DFT results

rutile germania, vacant O lattice site, charge state 0, defect concentration 1×10²⁰ cm⁻³, T = 300 K, within the RTA | PBEsol (partly with r2SCAN force constants) + T-matrix and Boltzmann transport (remark: the same calculation in r2SCAN missed its lab check; a lower structure may have been missed; this charge state may not be the stable one) | phonon frequency at 50% cumulative lattice thermal conductivity 4.2 THz | phonon mean free path Λ corresponding to a normalized cumulative thermal conductivity of 50% 26 nm
transition state of the gas-phase protolysis Ni(CH2CHCH2)Cp + H2O2 → Ni(OOH)Cp + CH3CHCH2, along the singlet reaction coordinate | ωB97X-D3(BJ) | length of the Ni-C bond being cleaved 2.02 Å | MBO of the breaking Ni–C bond 0.98 | length of the H-O bond being cleaved 1.21 Å | MBO of the breaking H–O bond 0.43 | length of the developing nickel–oxygen bond 1.89 Å | Mayer bond order of the forming Ni-O bond 0.55